DFT results

KBa$_{2}$Ni$_{3}$O$_{6}$ (space group Fmmm); r²SCAN; largest atomic spin magnetic moment 0.380 μ_B
NaSb (space group P4/mmm), with the lattice vectors of NaBi; PBE (remark: without LO-TO splitting); highest Γ-point phonon frequency 143 cm-1